Compound; Space group; Theory; net magnetization [μ_B/atom]
La2Fe13Si4; R3m; PBE; 1.26